| formula | space group | system | theory | calculated energy gap [eV] |
|---|---|---|---|---|
| Fe2Mn | P-3m1 | - | PBEsol+SOC | 0.00 |
| Y4Co2Pd | C2/m | - | r2SCAN-L | 0.00 |
| Ir2Pt(010) | Cmcm | 11.6 Å film | PBEsol | 0.00 |
| Pt5Cu6Zn(001) | Immm | 11.4 Å film | HSE06 | 0.00 |